Calculated properties

crystal & space group & system & method & result \\
\hline
Fe₃Ga & Pm3̄n & substitutional cadmium impurity at the gallium site, 1 in 8 & DFT-PBEsol & lattice parameter a 4.554 Å; average bond length at the dopant site (12 nearest neighbors) 2.622 Å; volume change per atom 1.716 % \\
CdHg₂SSe₂ & Cmc2₁ & - & DFT-PBEsol & lattice parameter a 12.81 Å; unit-cell parameter b 7.396 Å; lattice parameter c 6.982 Å; density 7.066 g cm⁻³; mean nearest-neighbor separation 2.575 Å; average distance between Cd and its 4 nearest neighbours 2.587 Å \\